## bare a-Al2O3, surface Al atom (bonded to 3 O, and to Cl of the adsorbate; 0.2 Å below the adsorbate-free surface's top heavy atom) beside reacted SiCl4 (split into Cl2Si (on O) and 2 × Cl (on Al)), 0.90 nm⁻² coverage
r2SCAN+rVV10 results
remark: one small patch, and a learned potential made the glass; other products may be lower
shortest Al–O bond length: 1.72 Å
largest bonded Al–O distance: 1.81 Å
aluminum–chlorine bond distance to the adsorbate: 2.13 Å